Calculated properties

C₂SiTa (No. 25)
functional: DFT-LDA
remark: doubtful
mean Fermi velocity ⟨v_F⟩: 3.828 10⁵ m/s

MgO₄Sn₃ (No. 38)
functional: DFT-LDA
atomic volume: 17 A^3/atom

CoGa₂Hf₆ (No. 189), at 8 GPa
functional: GGA-PBEsol
electronic DOS in a window of about ±0.2 eV centered on the Fermi energy: 1.038 states/eV per atom

Nb₃Si₂Sn₂V (No. 187)
functional: PET-OMat-S (machine-learned potential)
bulk modulus B_0: 128 GPa

FeLa (No. 63)
functional: MACE-MPA-0 (machine-learned potential)
arithmetic mean of the Voigt and Reuss shear moduli: 15.52 GPa
modulus of elasticity (Hill average): 40.24 GPa
Poisson's ratio ν_H in the Hill approximation: 0.296
speed of sound (longitudinal, polycrystalline): 2.825 km s⁻¹
v_t (polycrystal): 1.519 km s⁻¹
elastic Debye temperature θ_D: 174.9 K

cubic perovskite FeO₃Sr, up-up-down spin configuration
functional: PBEsol+SOC
largest on-site spin moment: 2.804 μ_B
max. abs. orbital moment on a single atom: 0.028 μ_B
relative energy ΔE (FM start = 0): 211.4 meV per Fe atom
experiment: FeO3Sr (perovskite, Pm-3m): ordered moment 2.7 μB (for Fe, 77 K, helical spin structure)

CaRhO6Br (P312), -2.4% biaxial strain in the (0001) plane
functional: CHGNet 0.3.0 (machine-learned potential)
energy difference ΔE with respect to the unstrained lattice: 8.777 meV atom⁻¹
mean in-plane normal stress in the tension-positive convention: -4.887 GPa

CaP₂SrZn (No. 36), -1% isotropic strain within the (001) plane
functional: PBEsol0
calculated lowest direct bandgap: 2.435 eV

C₁₀F₂₂ (No. 2)
functional: rVV10
remark: doubtful
atomic volume: 11 A^3/atom

S₂Sc₄Se (No. 166)
functional: rVV10
formation energy: -1.6 eV per atom

Ag₂Si₂Y (No. 139)
functional: r²SCAN
unit-cell parameter a: 4.134 Å
c-axis lattice parameter: 10.75 Å
mass per unit volume: 6.524 g/cm^3
mean nearest-neighbour (NN) spacing: 2.573 Å

Y2NiAl4Si2 (I4/mmm)
functional: PBEsol+SOC
calculated bandgap: 0.0 eV

CuGeOS (No. 129)
functional: r²SCAN+rVV10
power reflection coefficient at 589 nm: 8.539 %
n(589 nm): 1.261
extinction coefficient k at 589 nm: 0.635
n(193 nm): 1.808
extinction coefficient k at 193 nm: 1.056

MoRh (P4/mmm), -1.6% biaxial strain in the (001) plane
functional: r²SCAN
electronic DOS in a window of about ±0.2 eV centered on the Fermi energy: 0.508 states/eV per atom
mean Fermi velocity ⟨v_F⟩: 7.608 10⁵ m/s
energy difference ΔE with respect to the unstrained lattice: 11.98 meV atom⁻¹
mean in-plane normal stress in the tension-positive convention: -8.363 GPa

CoCu₃Pt₂ (No. 47), ε_biax = +1.5% in the (001) plane, all other strains zero
functional: WC
calculated bandgap: 0.0 eV

Ruddlesden-Popper O₄SnSr₂ (No. 139), at 1.5 GPa
functional: HSE06+BSE
RI at 589 nm (incl. excitons): 2.035